HSE06 ΔSCF on r²SCAN geometries run on 4H-SiC, O-on-C substitution adjacent to O at an interstitial site, 4H polytype, charge 0, on the C site with 4 Si at 1.89 Å, atom: O with 2 Si at 1.62 Å, part of the defect, the higher in binding energy of 2 such (remark: such values missed their lab check) finished: O 1s core-level shift with respect to O_C in the +2 charge state = -3.31 eV
PBEsol ΔSCF on HSE06 geometries run on SiO2 on Si(001) under 1.5% biaxial tension, O atom (bonded to 2 Si at 1.61 to 1.62 Å with an angle of 157°; 4.6 Å into the amorphous SiO2 from the interface) in a stack (remark: atoms' shifts narrowly missed their lab check; one small model of the interface) finished: O 1s core-electron binding energy shift (ΔCEBE), with the a-SiO2 interior average set to zero = 0.10 eV, initial-state shift ΔEB of the O 1s level relative to its mean in the interior of the amorphous SiO2 = 0.18 eV, screening contribution to the O 1s binding energy shift relative to the average in the amorphous SiO2 interior = -0.08 eV
PBEsol ΔSCF on HSE06 geometries run on Al2O3-covered 4H-SiC(0001), O atom (bonded to 1 Si at 1.67 Å and 3 Al at 1.94 to 2.19 Å; 0.8 Å into the amorphous Al2O3 from the interface at the Si face (0001) of 4H-SiC) in a stack (remark: atoms' shifts narrowly missed their lab check; one small model of the interface) finished: O 1s core-electron binding energy shift (ΔCEBE), with the a-Al2O3 interior average set to zero = -0.28 eV, initial-state shift ΔEB of the O 1s level relative to its mean in the interior of the amorphous Al2O3 = 0.25 eV, screening contribution to the O 1s binding energy shift relative to the average in the amorphous Al2O3 interior = -0.53 eV
HSE06 ΔSCF on r²SCAN geometries run on Si2N2O (Cmc21), Al-on-Si substitution adjacent to a N monovacancy, charge 0, atom: O with 1 Si at 1.61 Å and 1 Al at 1.67 Å, 1.7 Å from the defect (remark: such values missed their lab check) finished: ΔEB(O 1s) relative to the perfect crystal = -0.64 eV